Simulation summary

Compound	Case	Functional	Remark	Ionization energy [eV]
ordered W<sub>0.5</sub>Mo<sub>0.5</sub>O<sub>3</sub>	2D slab, uniaxial strain of -1% in the sheet plane, transverse to the shortest primitive vector	PBEsol	doubtful	8.50
WSSe	2D slab	HSE06@PBE	doubtful	5.97
aluminium monoselenide (AlSe)	2D slab, at the lattice parameters of GaSe	r2SCAN+SOC	-	6.00
Mo2SSe3	sheet, +0.8% biaxial strain in its plane	optB86b-vdW	doubtful	5.86
cadmium dichloride (CdCl<sub>2</sub>)	2D slab, under an in-plane biaxial strain of +2%	HSE06	-	8.97
CdPSe<sub>3</sub>	2D slab, under an in-plane biaxial strain of +1%	LDA	-	5.82
SnSe2	sheet	SCAN	-	6.33
yttrium triiodide (YI<sub>3</sub>)	2D slab	HSE06	-	7.31
Sb<sub>2</sub>SeTe<sub>2</sub>	2D slab, uniaxial strain ε<sub>xx</sub> = +1.5%, x ∥ shortest lattice vector	PBEsol	doubtful	4.96
stannous selenide (SnSe)	2D slab	revPBE	-	3.98
Pb<sub>3</sub>Ge<sub>5</sub>S<sub>3</sub>Se<sub>5</sub>	2D slab	optB88-vdW	doubtful	5.33
BiSbSeTe<sub>2</sub>	2D slab	PBEsol	-	5.16
GaSe	sheet, -2% biaxial strain in its plane	LDA	-	6.14
HfSn2S5Se	sheet, -1.5% biaxial strain in its plane	SCAN	doubtful	6.55
ZrPtSe<sub>3</sub>Te	2D slab, under an in-plane biaxial strain of +2%	PBE	doubtful	4.52
Ge2SbAlS5	two-dimensional (2D) nanosheet, both in-plane lattice constants changed by -1.6%	PBEsol	doubtful	4.54
ordered BiAsSe<sub>0.5</sub>TeS<sub>1.5</sub>	2D slab, at the lattice parameters of Bi<sub>2</sub>Sb<sub>2</sub>SeTe<sub>2</sub>S<sub>3</sub>	PBE	doubtful	5.70
cadmium diiodide (CdI<sub>2</sub>)	2D slab, under an in-plane biaxial strain of +2%	r2SCAN	-	6.83
As2Se3	sheet, on the lattice of As2S3	rSCAN	-	5.18
GeBiSbS<sub>4</sub>	2D slab	PBE	-	5.91
Mn<sub>2</sub>AsPS<sub>6</sub>	2D slab, under an in-plane biaxial strain of +6%	SCAN	doubtful	6.20
ZrSn2S6	sheet, on the lattice of TiSn2S6	LDA	-	6.53
Sb8Se6Te5S	sheet, +2% biaxial strain in its plane	PBE	doubtful	4.61
ZrSnS<sub>4</sub>	2D slab, at the lattice parameters of ZrSnSe<sub>4</sub>	LDA	-	6.79
As<sub>2</sub>Te<sub>2</sub>Se	2D slab	revPBE	-	4.81
In<sub>4</sub>N<sub>3</sub>Cl<sub>3</sub>	2D slab	HSE06@PBE	doubtful	6.24
B2PN	sheet, -3% biaxial strain in its plane	r2SCAN	-	4.56
ZrSSe	2D slab	BLYP+SOC	doubtful	5.45
MoSTe	sheet	r2SCAN	doubtful	4.51
HfSSe	sheet	rSCAN	doubtful	6.18
molybdenum(IV) telluride (MoTe<sub>2</sub>)	2D slab, under an in-plane biaxial strain of +1.2%	HSE06	-	5.25
In<sub>6</sub>Se<sub>5</sub>S	2D slab, under an in-plane biaxial strain of +2%	PBE0@PBE	doubtful	6.66